First-principles data

Q: What does DFT (r2SCAN) give for CoYPO (space group P4/nmm, No. 129) (remark: the magnetic order is undecided)?
A: The magnetization M is 0.1 μB per atom.

Task: estimate the DFT (r2SCAN) result for GaCu2Sc3 (space group P-3m1, No. 164).
Answer: magnetization M 0.0 μB per atom

Q: What does r2SCAN+rVV10 give for Sn8AuAg15Te16Se8 (space group P1, No. 1)?
A: The magnetization M is 0.0 μB per atom.

Q: What does DFT (r2SCAN) give for PtY11F36 (space group P1, No. 1)?
A: The magnetization M is 0.0 μB per atom.